First-principles data

According to MACE-MPA-0 (machine-learned potential), hexagonal lutetium disilicide (+1% (0001) biaxial strain) (remark: without LO-TO splitting) has a top optical phonon of 408 cm⁻¹. According to DFT (PBEsol), Ca2NH (calcium nitride hydride) (space group P-3m1) (remark: without LO-TO splitting) has a top optical phonon of 760 cm⁻¹.